formula  space group  functional  result
VCs₂Te₃  Cmcm, orthorhombic  r2SCAN+rVV10  avg. Bader vol. (Cs) 40.7 Å³; avg. Bader vol. (V) 12.6 Å³; avg. Bader vol. (Te) 50.1 Å³
Ni₃TeO₆  P2₁/c, monoclinic  r2SCAN+U  avg. Bader vol. (Ni) 9.2 Å³; avg. Bader vol. (Te) 8.4 Å³; avg. Bader vol. (O) 11.2 Å³